We ran transition-state theory on optB88-vdW//r2SCAN+rVV10 on the reaction C7H18NO2Si* + H* → C3H9N + C4H10O2Si* at a full inhibitor layer of (3-aminopropyl)triethoxysilane (bound by APTES + H* → SiC7H18NO2* + C2H6O; 1.4 per nm²) on amorphous SiO2 with 4.1 OH per nm² (1.45 nm² cell) (remark: r2SCAN+rVV10 missed its lab check on layers' densities and losses; a higher saddle may lie on the way; one patch of a glass that a learned potential made; the saddle covers only part of the step; the slab has a lower form) and found that its Arrhenius activation energy of the forward reaction (250 °C) is 2.46 eV, its log10 of the rate constant of the forward reaction in s⁻¹ (250 °C) is -9.6 and its log10 of the reverse rate constant in s⁻¹ (250 °C) is -5.4. We ran transition-state theory on r2SCAN+rVV10 on the reaction C4H10N* + H* → BuNH2 at a full inhibitor layer of butylamine (bound by BuNH2 + OH* → C4H10N* + H2O; 4.2 per nm²) on OH-terminated amorphous HfO2 (6.7 OH nm⁻²) (1.19 nm² supercell) (remark: this method missed its lab check on layers' densities and losses; one patch of a glass that a learned potential made) and found that its Arrhenius activation energy of the forward reaction (250 °C) is 0.62 eV, its log10 of the prefactor of the forward reaction in s⁻¹ (250 °C) is 12.6, its log10 of the rate constant of the forward reaction in s⁻¹ (250 °C) is 6.6, its log10 of the reverse rate constant in s⁻¹ (250 °C) is 8.8, its Arrhenius activation energy of desorption of the gaseous product (250 °C) is 0.80 eV and its log10 of the prefactor of desorption of the gaseous product in s⁻¹ (250 °C) is 18.0. We ran transition-state theory on HSE06-D3(BJ)//r2SCAN+rVV10 on the reaction C5H10F3OSi* + H* → C5H11F3OSi at a full inhibitor layer of (dimethylamino)dimethyl(3,3,3-trifluoropropyl)silane (bound by SiMe2(C2H4CF3)(NMe2) + H* → SiC5H10F3* + C2H7N; 1.8 per nm²) on OH-terminated amorphous Al2O3 (7.2 OH nm⁻²) (1.11 nm² supercell) (remark: r2SCAN+rVV10 missed its lab check on layers' densities and losses; one patch of a glass that a learned potential made; the slab has a lower form) and found that its Arrhenius activation energy of the forward reaction (250 °C) is 1.23 eV, its log10 of the rate constant of the forward reaction in s⁻¹ (250 °C) is 0.6, its log10 of the reverse rate constant in s⁻¹ (250 °C) is 13.0, its Arrhenius activation energy of desorption of the gaseous product (250 °C) is 1.14 eV and its log10 of the rate constant of desorption of the gaseous product in s⁻¹ (250 °C) is 8.6.